Computed values

1. Bi3SbGe2O10 (P1): DFT-PBEsol vt (polycrystal) 2.329 km s⁻¹, elastic Debye temperature θD 316.1 K
2. Fr3AtI2Br3Cl3 (#8): DFT-PBEsol vt (polycrystal) 1.014 km s⁻¹, elastic Debye temperature θD 100.2 K
3. ScCu2O4 (#88): DFT-PBEsol vt (polycrystal) 3.195 km s⁻¹, elastic Debye temperature θD 501.1 K
4. CsKAuSb (P21/m): DFT-PBEsol vt (polycrystal) 1.172 km s⁻¹, elastic Debye temperature θD 117.9 K
5. TaNb2Mn3Co3Ga3 (#44): DFT (r2SCAN) vt (polycrystal) 3.549 km s⁻¹, elastic Debye temperature θD 502.0 K
6. La3YLu2Se3S3 (Cm): PET-MAD-S 1.6 (machine-learned potential) vt (polycrystal) 2.360 km s⁻¹, elastic Debye temperature θD 271.1 K
7. Ti8Ni2AgPd (#139): EAM (force field) vt (polycrystal) 2.387 km s⁻¹, elastic Debye temperature θD 314.7 K
8. BaCa4Te5 (C2/m): DFT-PBEsol vt (polycrystal) 2.208 km s⁻¹, elastic Debye temperature θD 227.0 K
9. Rb2SnZn2Te4 (#12): DFT-PBEsol vt (polycrystal) 1.601 km s⁻¹, elastic Debye temperature θD 165.1 K
10. ordered AlP0.4As0.6 (#119): DFT-PBEsol vt (polycrystal) 3.617 km s⁻¹, elastic Debye temperature θD 428.8 K
11. Mn2InB2 (#65): DFT-PBEsol vt (polycrystal) 3.262 km s⁻¹, elastic Debye temperature θD 501.5 K
12. ordered Ta3Se0.5S0.5 (#200): DFT-PBEsol vt (polycrystal) 2.304 km s⁻¹, elastic Debye temperature θD 302.0 K